rev-vdW-DF2 gives HCO(ad) on an Ir(111) slab preloaded with 3.1 acac ligands per nm² (1.61 nm² cell, acac: acetylacetonate) (remark: the layer rearranges into a lower form than its reference; the layer has a lower arrangement that the search missed; the search may have missed a lower arrangement of the layer) a total net Bader charge summed over the adsorbate atoms of -0.35 e, a ΔΦ (after minus before adsorption) of -0.11 eV and a highest harmonic vibrational frequency of the adsorbate of 2901 cm^-1.